{"compound": "Hf3Sc3Ru4Ga2", "space_group": "#139", "method": "r2SCAN", "formation energy [eV/atom]": -0.74}